First-principles data

At the DFT (r2SCAN) level, Ba2SrV2O8 in R3m shows an energy offset between the first and second valence bands of 0.00 eV. At the DFT (r2SCAN) level, SrIr4In8 in I4/mmm shows an Ir 5d orbital occupancy per atom of 8.2, a mean energy of the filled iridium 5d states measured from the Fermi level of -2.44 eV, an In 5s orbital occupancy per atom of 1.0, a mean energy of the filled indium 5s states measured from the Fermi level of -6.29 eV, an In 5p orbital occupancy per atom of 2.1 and a mean energy of the filled indium 5p states measured from the Fermi level of -3.83 eV. According to r2SCAN+rVV10 shifted to the HSE06 gap, C11H15N3OS in P-1 has a direct absorption onset at α = 1 μm⁻¹ of 3.81 eV, a calculated absorption onset energy minus bandgap of 0.08 eV, a direct absorption onset at α = 10 μm⁻¹ of 3.85 eV, a direct absorption coefficient at 589 nm of 0.00 per μm and a theoretical maximum power conversion efficiency of a 0.5 μm thick solar cell from direct absorption of 0.3 %. At the r2SCAN+rVV10 level, RbMnP2S7 in C2 shows a 3d-projected local density of states at the Fermi level per eV per manganese atom of 0.31, a 3p-projected local density of states at the Fermi level per eV per phosphorus atom of 0.011 and a 3p-projected local density of states at the Fermi level per eV per sulfur atom of 0.094.